Computed values

Ti5V3Si8 (Cmmm), +2% uniaxial strain along [001] by DFT-LDA → density of states within about 0.4 eV of the Fermi level 0.743 states/eV per atom
RuCo2Al (Fm-3m) by MACE-MPA-0 (machine-learned potential) → elastic constant C11 210.8 GPa, elastic constant C12 248.7 GPa, elastic constant C44 109.6 GPa
magnesium zinc oxide Mg2Zn3O5 (Imm2, orthorhombic) by HSE06@PBE → computed band gap 3.22 eV; vs experimental value: Zn0.6Mg0.4O (alloy, wurtzite, P63mc): optical gap 4.35 eV (film, 298 K, approximate, excitonic absorption edge, barrier layers, optical transmittance)
Mn (Fm-3m) by PBE+rVV10L (remark: doubtful) → elastic constant C44 174.6 GPa, Poisson's ratio (Hill average) 0.308, longitudinal speed of sound in a polycrystal 7.332 km/s, transverse speed of sound in a polycrystal 3.865 km/s, elastic Debye temperature 585.8 K; vs experimental value: Mn (A12, I-43m): transverse speed of sound 3280 m/s; Mn (I-43m): Poisson's ratio 0.24 (polycrystal, derived from measured elastic moduli), longitudinal speed of sound 5.56 km/s (298 K), Debye temperature 400 K (moderate-temperature value)
cadmium mercury sulfide CdHgS2 (P3m1, trigonal) by PW91 → volume 25.9 Å³/atom
KScSTe (R3m) by LAK → mean electron effective mass 0.74 m_e
cuprous bromide (P6_3/mmc, hexagonal) by DFT-LDA → formation energy -0.38 eV/atom; vs experimental value: CuBr (F-43m): formation enthalpy -104.6 kJ/mol (298 K)
tantalum zirconium titanium silicide TaZr4Ti3Si8 (Pm, monoclinic) by MACE-MPA-0 (machine-learned potential) → lowest optical phonon at the zone centre (negative if imaginary) 88.79 cm⁻¹
lanthanum yttrium niobium oxide LaYNb2O8 (P2, monoclinic), -0.75% isotropic strain within the (100) plane by r2SCAN meta-GGA (remark: doubtful: the result may have an error that comes from the set-up or the analysis) → longest distance from Nb to its first shell of neighbours 2.264 Å
Mn-Fe-Pd-Pt compound MnFePd3Pt3 (Amm2, orthorhombic) by DFT-LDA → density of states within about 0.2 eV of the Fermi level 0.838 states/eV per atom, spin polarisation near the Fermi level -4.63 %, largest spin moment on one atom 3.601 μB
yttrium niobate (P2_1/c, monoclinic), -1% isotropic strain within the (100) plane by GGA-PBEsol → lattice constant a 5.852 Å, lattice constant b 4.906 Å, lattice constant c 5.706 Å, density 5.314 g/cm³, mean distance to the nearest neighbour 2.001 Å, shortest distance from Nb to its first shell of neighbours 1.937 Å; vs experimental value: unstrained YNbO4 (β-fergusonite, C2/c): density 5.57 g/cm³ (calculated from cell)
scandium indium nitride ScInN2 (P4/mmm, tetragonal) by r2SCAN meta-GGA → density 6.432 g/cm³, mean distance to the nearest neighbour 2.290 Å, lattice constant a 3.238 Å, lattice constant c 4.623 Å, mean distance from the In site to its 6 nearest neighbours 2.297 Å